sX-LDA predicts that orthorhombic MgCdS$_2$ (#31) has a computed band gap E$_g$ of 2.59 eV.
LAK predicts that tetragonal calcium squarate (CaC$_4$O$_4$) (#141) has a computed band gap E$_g$ of 4.41 eV.
HSE06 gives orthorhombic MgAg$_2$TeSe$_4$ (#74) (+1% biaxial strain in the (010) plane, other dimensions held) a computed band gap E$_g$ of 0.00 eV.
PBEsol predicts that rhombohedral W$_2$CoAl$_3$ (#166) (+3% biaxial strain in the (0001) plane) has a computed band gap E$_g$ of 0.00 eV.